DFT results

Compound, Functional, Result
O/Pt(111) (3 L O2 at 350 K), BEEF-vdW (VASP), adsorption energy E_ads of the final O adatoms -0.95 eV; mean ΔE_ads per adsorbed O atom -0.95 eV
"Sb-doped a-Ni0.50Si0.50/Si contact (sample 4, dopant on Si site 3 in plane 3, with 4 Si neighbors)", "r²SCAN (VASP, unrelaxed, k points: 4, spin orbit: False)", E_seg relative to the bulk -0.72 eV; electron Schottky barrier shift Δφ_Bn -0.782 eV
O/Ir/Ir/Pd(111) at +0.6% strain, "HSE06 (VASP, free layers: 2, k points: 12, layers: 4)", adsorption energy E_ads of O at 1/4 monolayer -1.77 eV; change in surface work function upon adsorption of 1/4 ML 0.28 eV
N-decorated Σ3(112) GB in W (interstitial position 1), "r²SCAN (our DFT code, on a learned potential's structure, grain ang: 20, mesh ang: 48, relaxed ang: 12)", average segregation energy per defect -1.83 eV; grain boundary formation energy -1.54 J m⁻²
Ir Σ7(123) GB with Cl substituted at its most crowded site, "r²SCAN (our DFT code, on a learned potential's structure, mesh ang: 32)", average segregation energy per defect -1.85 eV; grain boundary formation energy 0.47 J m⁻²
Σ13(510) boundary in tungsten decorated with boron at interstitial void 1, "r²SCAN (CP2K, on a learned potential's structure, mesh ang: 44, transmission mesh ang: 260)", resistance-area product 1.019 fΩ m²
"Sb for Ge in plane 3 (site 4, with 4 Si as neighbours) at a contact of amorphous Ni0.50(Si,Ge)0.50 on Si0.5Ge0.5, sample 2", "r²SCAN (VASP, unrelaxed)", E_seg relative to the bulk -0.7 eV; electron Schottky barrier shift Δφ_Bn -0.694 eV
"substitutional antimony impurity at the amorphous-Ti0.50Si0.50-on-Si contact (sample 7, atomic plane 1, Si site 1, first shell of 3 Ti and 3 Si)", HSE06+SOC, E_seg relative to the bulk -1.37 eV; electron Schottky barrier shift Δφ_Bn -0.115 eV
reaction between F(HO)2Si-OSiH3 and two molecules of HF, ωB97M-V (PySCF), energy of reaction -0.127 eV
"arsenic dopant occupying germanium site 3 in atomic plane 1, surrounded by 1 Ti, 2 Ge and 1 Si atoms, in sample 2 of the interface between Si0.5Ge0.5 and amorphous Ti0.33(Si,Ge)0.67", HSE06+SOC, E_seg relative to the bulk -1.16 eV; electron Schottky barrier shift Δφ_Bn -0.344 eV
"substitutional In on Si site 2 (2 Ge and 2 Si neighbors) in layer 2 of the a-Ti0.50(Si,Ge)0.50/Si0.5Ge0.5 interface (sample 3)", HSE06+SOC, E_seg relative to the bulk -1.16 eV; electron Schottky barrier shift Δφ_Bn 0.180 eV
CF2 leaving F(H3SiO)2Si-CF3, CCSD(T) at the basis limit, energy of reaction 0.495 eV
O_ads on Pt(111) covered with one monolayer of Ru and then dosed with 300 L of O2 at 600 K, BEEF-vdW (VASP), adsorption energy E_ads of the final O adatoms -1.86 eV; mean ΔE_ads per adsorbed O atom -2.46 eV
"boron dopant occupying germanium site 2 in atomic plane 1, surrounded by 2 Ti, 2 Ge and 2 Si atoms, in sample 4 of the interface between Si0.5Ge0.5 and amorphous Ti0.50(Si,Ge)0.50", HSE06+SOC, E_seg relative to the bulk -0.35 eV; electron Schottky barrier shift Δφ_Bn 0.067 eV
"a Σ5(310) grain boundary in Mo with O in hole 1, in a 2-fold cell", "r²SCAN (CP2K, on a learned potential's structure, mesh ang: 28, transmission mesh ang: 130)", resistance-area product 0.916 fΩ m²
"Si migration along the Si⁰-Si²⁺-O path at the Si(110)/SiO2 interface (model H, entry 9, Si-Si bond length 2.36 Å, Si-O-Si bond angle 122°)", "r²SCAN (VASP, relaxed, arrangements: 8)", formation energy with the atom's chemical potential taken in crystalline Si 2.81 eV